Calculated properties

r2SCAN gives the recoil ejection of C from the surface of freely suspended single-layer graphene (θ_kick = 25° (outward normal = 0°), random open azimuth, outermost C held to the surface by 3 C-C bonds, 3.91 nm² lateral cell, 0 K) (remark: this method missed its lab check on differences between elements' cohesive energies) a frozen-atom removal energy (to take neutral C far away with every atom frozen) of 15.37 eV. r2SCAN predicts that the recoil ejection of NH3 from the surface of initially bare TiN(100), then modified (added H: 22.4 per nm²) (kick along the outward normal to the group NH3 as a whole, which has 1 N-Ti bond to the surface and whose N lies 0.64 Å below the highest atom, 0.71 nm² cell at 0 K) (remark: not checked against measurements) has a frozen-atom removal energy (to take neutral NH3 far away with every atom frozen) of 1.15 eV. r2SCAN gives the recoil ejection of HfF2 from the surface of (1̄11) surface of monoclinic HfO₂, originally clean, then F-substituted (O replaced by 2 F, 10.7 per nm²) (center-of-mass impulse on HfF₂ along the outward normal, with its Hf atom 1.63 Å below the highest atom and 4 Hf-F bonds to the substrate, cell area 1.31 nm², T = 0 K) (remark: not checked against measurements) a frozen-atom removal energy (to take neutral HfF2 far away with every atom frozen) of 15.72 eV. RPBE on r2SCAN geometries gives the recoil ejection of SiBr from the surface of (100) silicon substrate, originally bare with buckled dimers in a p(2×2) pattern, that has taken up 5.1 × 10¹⁴ Br atoms cm⁻² (COM kick to SiBr along the outward normal, 3 Si-Si bonds to slab, group's Si at depth 2.10 Å from topmost atom, A_cell = 1.18 nm², T = 0 K) (remark: the same calculation in r2SCAN missed its lab check on differences between elements' cohesive energies) a frozen-atom removal energy (to take neutral SiBr far away with every atom frozen) of 5.16 eV. RPBE on r2SCAN geometries gives the recoil ejection of MoF from the surface of monolayer of MoS2, then modified (S replaced by F: 8.6 per nm²) (kick along the outward normal to the group MoF as a whole with ligands that it shared with its neighbours, which has 3 Mo-S, 2 Mo-F and 2 F-Mo bonds to the surface and whose Mo lies 1.90 Å below the highest atom, 1.40 nm² cell at 0 K) (remark: not checked against measurements) a frozen-atom removal energy (to take neutral MoF far away with every atom frozen) of 8.41 eV. PBEsol on r2SCAN geometries predicts that the recoil ejection of Cu from the surface of initially bare Cu(111), then modified (added H: 27.3 per nm²) (kick along the outward normal to the Cu atom, which has 9 Cu-Cu and 4 Cu-H bonds to the surface and lies 0.98 Å below the highest atom, 0.66 nm² cell at 0 K) (remark: the same calculation in r2SCAN missed its lab check on differences between elements' cohesive energies) has a frozen-atom removal energy (to take neutral Cu far away with every atom frozen) of 5.09 eV. PBEsol on r2SCAN geometries gives the recoil ejection of Cl from the surface of clean Mo(100) surface after addition of 2.5 Cl/nm² (Cl recoil perpendicular to and away from the surface, outermost site, 2 Cl–Mo surface bonds, cell area 0.79 nm², 0 K) (remark: the same calculation in r2SCAN missed its lab check on differences between elements' cohesive energies) a frozen-atom removal energy (to take neutral Cl far away with every atom frozen) of 4.90 eV. RPBE on r2SCAN geometries predicts that the recoil ejection of OH from the surface of hydroxylated anatase TiO2(001), with 4.7 terminal OH per nm² (whole OH group kicked along the outward surface normal, 1 O–Ti bond to the surface, group's O atom 0.75 Å below the topmost atom, 1.28 nm² cell, 0 K) (remark: not checked against measurements) has a frozen-atom removal energy (to take neutral OH far away with every atom frozen) of 4.82 eV. r2SCAN predicts that the recoil ejection of GeF from the surface of initially bare Ge(100), with buckled dimers (p(2×2)), then modified (added F: 12.5 per nm²) (kick along the outward normal to the group GeF as a whole, which has 2 Ge-Ge and 2 Ge-F bonds to the surface and whose Ge lies 1.73 Å below the highest atom, 1.28 nm² cell at 0 K) (remark: this method missed its lab check on differences between elements' cohesive energies) has a frozen-atom removal energy (to take neutral GeF far away with every atom frozen) of 5.15 eV. r2SCAN+rVV10 on r2SCAN geometries predicts that the recoil ejection of AlF from the surface of clean Al(111) surface after addition of 4.8 F/nm² (center-of-mass impulse on AlF along the outward normal, with its Al atom 1.63 Å below the highest atom and 3 Al-F bonds to the substrate, cell area 0.83 nm², T = 0 K) (remark: the same calculation in r2SCAN missed its lab check on differences between elements' cohesive energies) has a frozen-atom removal energy (to take neutral AlF far away with every atom frozen) of 6.99 eV.